DFT results

formula & system & method & remark & result \\
\hline
interstitially incorporated Ti in amorphous Ta40W35Si25 & relaxed from the largest voids, mean over sites & PBEsol on r²SCAN geometries & not checked against measurements; a learned potential made the glass; the glass settled further at some sites & solution energy referenced to bulk Ti 0.58 eV \\
the reactant complex of the gas-phase oxidative addition TaHCp2 + SiH4 → TaH2(SiH3)Cp2 & triplet & r²SCAN-D4//ωB97X-D3(BJ) & not checked against measurements; strong spin-orbit coupling is left out & enthalpy relative to the separated reactants at 298 K -6.4 kJ mol⁻¹ \\